NiS3O9 [Cc] | r2SCAN+U and HSE06 (remark: signs depend on the cell's orientation) | piezoelectric modulus d11: 5.4 pC/N | piezoelectric modulus d12: -0.9 pC/N | piezoelectric modulus d13: -2.8 pC/N | piezoelectric modulus d15: 3.1 pC/N | piezoelectric modulus d24: -2.6 pC/N | piezoelectric modulus d26: 2.7 pC/N
O5 Se1 W1 [Cc] | r²SCAN (remark: signs depend on the cell's orientation) | piezoelectric modulus d31: 12.1 pC/N | piezoelectric modulus d32: -4.3 pC/N | piezoelectric modulus d33: -16.4 pC/N | piezoelectric modulus d35: 36.4 pC/N
KBiP2Se6 [P21] | r2SCAN+rVV10 and r2SCAN (remark: signs depend on the cell's orientation) | piezoelectric modulus d34: -4.5 pC/N | piezoelectric modulus d36: -12.6 pC/N
La3FeGaS7 [P63] | r2SCAN and HSE06 (remark: signs depend on the cell's orientation) | piezoelectric modulus d14: 2.4 pC/N | piezoelectric modulus d15: -3.6 pC/N | piezoelectric modulus d31: -19.7 pC/N | piezoelectric modulus d33: 54.8 pC/N